Calculated properties

1. CoPdAgIn [Pmmm, no. 47], [001], [010] shear strain component = +4.5%: PBEsol+DMFT max. long-lived d moment (PM state) 1.634 μB, largest unscreened (instantaneous) d-shell local moment 1.855 μB, m*/m_band 7.388
2. platinum(IV) oxide [P6_3mc, no. 186], +1% equibiaxial strain in (0001): HLE16 calculated Eg (direct) 2.014 eV
3. CaSbO2Cl [P2_1/m, no. 11], +1% equibiaxial strain in (001): PBEsol+D3(BJ) average volume per atom 18.1 Å^3/atom
4. NaInS2 [R3m, no. 160]: MS2 calculated Eg (direct) 2.473 eV
5. Be4HgS5 [R3m]: PBEsol ΔHf -0.84 eV per atom
6. Na2YSbSe4 [P2/m, no. 10]: MACE-MPA-0+D3(BJ) (machine-learned potential) ΔHf -1.25 eV per atom
7. BeNaAgSiSe4 [I-4]: PET-OMat-S (machine-learned potential) average volume per atom 23.6 Å^3/atom
8. GePtO4 [I4_1md, no. 109]: WC calculated energy band gap 0.86 eV
9. V2InN [R-3m]: PBEsol density of states within about 0.2 eV of the Fermi energy 0.893 states/eV per atom, average vF 3.146 10⁵ m/s, polycrystalline shear modulus in the Voigt-Reuss-Hill approximation 68.45 GPa, Young's modulus (Voigt–Reuss–Hill average) 181.0 GPa, elastic stiffness c11 281.1 GPa, elastic stiffness c12 119.9 GPa
10. BePbPAs [I2_12_12_1, no. 24]: LDA ΔHf -0.03 eV per atom
11. MgCu2Ga [P4/mmm, no. 123]: AM05 average volume per atom 13.9 Å^3/atom
12. ScPdSn [P6_3mc, no. 186]: HSE06 (remark: doubtful: it includes the strain energy of another functional's geometry) ΔHf -0.97 eV per atom
13. Al4AsS3 [I4/mmm], +3.6% uniaxial strain along [001]: CHGNet 0.3.0 (machine-learned potential) lowest optical phonon frequency at Γ (imaginary shown as negative) -360.2 cm-1
14. full-Heusler TaFe2Al, +2.4% equibiaxial strain in (110): PET-OMat-S (machine-learned potential) ΔE vs. the undeformed cell 19.34 meV per atom, average of the two in-plane principal stresses (tension taken as positive) 9.559 GPa
15. Fe2Ga2S5 [P-3m1, no. 164], uniaxial strain ε = -1.2% along [11-20]: r2SCAN+rVV10 (remark: not the ground state) average volume per atom 18.9 Å^3/atom
16. Ga2SSe2 [I4_1md, no. 109]: r2SCAN electron effective mass 0.24 m0
17. BaSr5SSe3Te2 [Cm, no. 8], under uniaxial strain of -2.4% in the [100] direction, other dimensions fixed: HSE06 calculated energy band gap 2.56 eV
18. wurtzite indium(III) antimonide [P6_3mc, no. 186], uniaxial strain ε = -0.75% along [0001]: PBEsol ΔE vs. the undeformed cell 0.458 meV per atom, uniaxial stress (tension positive) -0.565 GPa
19. YAg2In4 [P4/mmm]: HISS density of states within about 0.2 eV of the Fermi energy 0.352 states/eV per atom
20. KTlO2 [P-3m1, no. 164]: PBEsol (remark: without LO-TO splitting) highest Γ-point phonon frequency 415 cm-1
21. TaSi [P2_13, no. 198]: PBEsol resistivity ρ at 300 K 19.6 μΩ·cm
22. ScCoFeGe2 [I-4m2], -2.25% biaxial strain in the (001) plane, other dimensions held: LDA calculated energy band gap 0.00 eV
23. B19 VPt [Pmma, no. 51]: PBEsol resistivity ρ at 300 K 19.2 μΩ·cm
24. WPt3 [I4/mmm], at 5 GPa: SG4 lowest optical phonon frequency at Γ (imaginary shown as negative) 120.2 cm-1